MACE-MPA-0 (machine-learned potential) run on Ge2Se3S (space group P1) (remark: doubtful: the cell and its end members may not have kept one structure) finished: formation energy referenced to the Fdd2 phases of GeSe2 and GeS2 = 2.892 meV/atom